Computed values

4H-SiC, C-vacancy-assisted migration of C-site B, singly positive | CCSD(T) embedded in RPA+ (remark: The region's orbitals weren't clearly set apart from the rest in both structures, so the two regions may not be alike; this method missed its lab check) | Em in the (0 0 1) plane: 5.24 eV
GeO2 (P42/mnm), Cu migration by the interstitial mechanism, rutile, charge +1 | DFT-r2SCAN | migration energy along [0 0 1]: 0.10 eV | upper-bound estimate of the three-dimensional migration energy barrier: 1.46 eV
rutile TiO2, B_i migration, triply positive | DFT-HSE06 | migration energy along [0 0 1]: 0.72 eV
rutile SnO2, Sn-vacancy-assisted migration of Sn-site Si, net charge -4 | DFT-r2SCAN (remark: this method missed its lab check) | migration energy along the [0 0 1] direction: 2.14 eV
cubic La2O3 (Ia-3), V_O migration, ion charge: -2, path: the easiest | HSE06 on a learned potential's paths | activation barrier for hopping: 0.75 eV
zinc-blende GaAs, Pd_i migration, net charge 0 | DFT-r2SCAN | migration barrier in all three dimensions: 0.11 eV
zinc-blende BN, Ge_i migration, doubly positive | CCSD(T) embedded in RPA+ (remark: this method missed its lab check) | migration energy for three-dimensional diffusion: 4.94 eV
θ-Al2O3, Mg_i migration, doubly positive | DFT-r2SCAN | migration energy along [0 1 0]: 0.50 eV | upper limit of the migration energy within the (2 0 -1) plane: 0.93 eV | upper-bound estimate of the three-dimensional migration energy barrier: 1.48 eV
wurtzite GaN, Co_i migration, doubly positive, unpaired electrons: 3 | DFT-HSE06 | Em in the (0 0 1) plane: 1.30 eV
AlAs (F-43m), Te migration by the vacancy mechanism, zinc-blende, on As's site, paired with a vacancy of As, charge 0 | DFT-HSE06 | migration barrier in all three dimensions: 2.55 eV | maximum E_saddle among steps that move the dopant: 2.32 eV
LaLuO3 (Pnma), O migration by the vacancy mechanism, charge: -2, path: the easiest | HSE06 on a learned potential's paths | activation barrier for hopping: 0.47 eV
wurtzite ZnO, Mn_i migration, doubly positive, unpaired electrons: 5 | RPA+ on r²SCAN's orbitals (remark: this method missed its lab check) | migration energy for three-dimensional diffusion: 0.74 eV